compound; space group; theory; energy offset ΔE to the next same-spin valence band [eV]
NpPtBa2O6; C2/m, No. 12; r2SCAN; 0.29
Cr4CoMgO8; F-43m, No. 216; r2SCAN+U; 0.06
RhCoKSe3; P21/m, No. 11; r2SCAN; 0.01
CdHgNaF6; Pc, No. 7; r2SCAN; 0.00